First-principles data

With r²SCAN, we obtain for a neutral Sr-on-Y antisite in Sr₃Mg₄Y in P4/mmm (cell size N_atoms = 32) a mean outward shift of the defect site's first shell of neighbours of 0.156 Å and a largest shift of a host atom of 0.156 Å.
With r²SCAN, we obtain for the neutral Hf vacancy (site 4 of 4) in ordered Hf₀.₈₇₅Zr₀.₁₂₅N in P1̄ (cell size N_atoms = 32) a mean outward shift of the defect site's first shell of neighbours of 0.094 Å and a largest shift of a host atom of 0.123 Å.
Calculations on the neutral Fe vacancy (next to 4 Al and 10 Fe) in Fe₇Al₂ in P3̄m1 (cell size N_atoms = 36) with PBEsol yield a mean outward shift of the defect site's first shell of neighbours of -0.021 Å and a largest shift of a host atom of 0.279 Å.
Calculations on the neutral Se vacancy (next to 2 Bi and 1 In) in Bi₂InSe₄I in C2/m (cell size N_atoms = 24) with r²SCAN yield a mean outward shift of the defect site's first shell of neighbours of -0.065 Å and a largest shift of a host atom of 0.677 Å.
With r²SCAN, we obtain for the neutral Ag vacancy (13-fold site) in Mg₅Ag₅Zn₂ in C2/m (cell size N_atoms = 36) a mean outward shift of the defect site's first shell of neighbours of -0.018 Å and a largest shift of a host atom of 0.110 Å.
Calculations on a neutral Zn-on-Rh antisite (4-fold site) in SrRh₂Zn₂ in I4/mmm (cell size N_atoms = 30) with r²SCAN yield a mean outward shift of the defect site's first shell of neighbours of 0.052 Å and a largest shift of a host atom of 0.162 Å.
Calculations on a neutral Ga-on-Al antisite (site 1 of 4) in Ga₃Al₄As₆Sb in Imm2 (cell size N_atoms = 28) with r²SCAN yield a mean outward shift of the defect site's first shell of neighbours of 0.004 Å and a largest shift of a host atom of 0.004 Å.
With r²SCAN, we obtain for a neutral Ni vacancy (site 1 of 3) in Ca2Ni4CuGe3 in P-4m2 (30-atom cell) a mean outward shift of the defect site's first shell of neighbours of -0.088 Å and a largest shift of a host atom of 0.170 Å.
With r²SCAN, we obtain for the neutral Pt vacancy (site 2 of 3) in Pt₅PdGe₂Si in Cm (cell size N_atoms = 27) a mean outward shift of the defect site's first shell of neighbours of -0.079 Å and a largest shift of a host atom of 0.340 Å.
With r²SCAN, we obtain for the neutral Ta vacancy in TaNi₃ in P6₃/mmc (cell size N_atoms = 24) a mean outward shift of the defect site's first shell of neighbours of -0.022 Å and a largest shift of a host atom of 0.044 Å.
Calculations on the neutral O vacancy (next to 4 Y) in Y₆VO₁₂ in R3̄ (cell size N_atoms = 38) with PBEsol yield a mean outward shift of the defect site's first shell of neighbours of 0.180 Å and a largest shift of a host atom of 0.281 Å.
Calculations on a neutral Zn-on-Sb antisite in Zn₂BiSbO₆ in R3̄ (cell size N_atoms = 40) with r²SCAN yield a mean outward shift of the defect site's first shell of neighbours of 0.082 Å and a largest shift of a host atom of 0.243 Å.
With r²SCAN, we obtain for the neutral Nb vacancy (16-fold site) in Be₃Nb in R3̄m (cell size N_atoms = 48) a mean outward shift of the defect site's first shell of neighbours of 0.006 Å and a largest shift of a host atom of 0.146 Å.
With r²SCAN+D3(BJ), we obtain for the neutral Se vacancy (site 7 of 9) in ordered Hf₀.₆Zr₀.₄S₀.₂Se₁.₈ in P3m1 (cell size N_atoms = 45) a mean outward shift of the defect site's first shell of neighbours of 0.330 Å and a largest shift of a host atom of 0.354 Å.
With r²SCAN, we obtain for a neutral Pt-on-Zr antisite in Zr₂PtPdGa₂ in P6̄m2 (cell size N_atoms = 36) a mean outward shift of the defect site's first shell of neighbours of -0.071 Å and a largest shift of a host atom of 0.198 Å.
With r²SCAN, we obtain for the neutral Mg vacancy in Mg₂Sc₃Ni₃ in P6₃/mcm (cell size N_atoms = 32) a mean outward shift of the defect site's first shell of neighbours of 0.036 Å and a largest shift of a host atom of 0.216 Å.
With r²SCAN, we obtain for a neutral Sb vacancy (site 3 of 4) in In3Al2AsSb4 in Imm2 (30-atom cell) a mean outward shift of the defect site's first shell of neighbours of -0.237 Å and a largest shift of a host atom of 1.232 Å.
Calculations on a neutral Se-on-Mo antisite (site 1 of 3) in Mo₃SnS₆Se₂ in P3m1 (cell size N_atoms = 36) with r²SCAN+rVV10 yield a mean outward shift of the defect site's first shell of neighbours of 0.147 Å and a largest shift of a host atom of 0.200 Å.
Calculations on the neutral Nb vacancy (site 1 of 5) in TaNb₁₄Rh in P4/mmm (cell size N_atoms = 32) with r²SCAN yield a mean outward shift of the defect site's first shell of neighbours of -0.131 Å and a largest shift of a host atom of 0.131 Å.
With r²SCAN, we obtain for a neutral Ni-on-Co antisite in CoPtNi₃Al₃ in P4mm (cell size N_atoms = 32) a mean outward shift of the defect site's first shell of neighbours of 0.010 Å and a largest shift of a host atom of 0.013 Å.
With r²SCAN, we obtain for a neutral Zr vacancy (13-fold site) in Zr6MnSn2 in P-62m (27-atom cell) a mean outward shift of the defect site's first shell of neighbours of -0.030 Å and a largest shift of a host atom of 0.175 Å.
With r²SCAN, we obtain for the neutral Ge vacancy in Cu₂GeSTe₂ in Cm (cell size N_atoms = 30) a mean outward shift of the defect site's first shell of neighbours of -0.002 Å and a largest shift of a host atom of 0.241 Å.
With r²SCAN, we obtain for the neutral Rh vacancy (site 1 of 2) in Rh₂Pt in Pnma (cell size N_atoms = 24) a mean outward shift of the defect site's first shell of neighbours of -0.035 Å and a largest shift of a host atom of 0.050 Å.
With r²SCAN+D3(BJ), we obtain for the neutral Sb vacancy (site 2 of 2) in ordered BiSbS₀.₅Te₂.₅ in Cm (cell size N_atoms = 30) a mean outward shift of the defect site's first shell of neighbours of -0.009 Å and a largest shift of a host atom of 0.188 Å.